Compound	Symmetry	Theory	Lead of the lowest order, collinear or not, over parallel spins [meV per magnetic atom]
Fe2WO6	Pbcn	r2SCAN+U	97